| compound | case | method | remark | E_t − E_v (-2/-3), GaAs [eV] |
|---|---|---|---|---|
| arsenic vacancy (V_As) close to the interface of gallium-terminated GaAs(001) with HfO2 | 7.6 Å into the GaAs from interface 1, the upper cation-terminated (001) face of GaAs against HfO2, at a site bonded to 4 Ga | TASK | one site in one model; a metastable level in HSE06; the defect moves or rebonds away from this site; includes a wider rearrangement of the stack; the same calculation in HSE06 missed its lab check | 0.74 |